Simulation summary

When one impact of a neutral 15 eV Ar atom on free-standing single-layer hexagonal BN (incident along the normal, aimed at a point 0.1 Å from the middle of the widest gap between the top atoms, on a line that passes 1.35 Å from N at the top and 1.38 Å from B at the top, slab at 0 K, at the moment of the greatest force on the projectile) is calculated with r²SCAN molecular dynamics (remark: one trajectory, not a mean), the F_projectile is 18.7 eV/Å, the projectile–B nearest-neighbor distance is 2.02 Å, the projectile position along the inward surface normal, with the highest host atom as zero is -1.32 Å and the projectile kinetic energy Ek is 3.98 eV.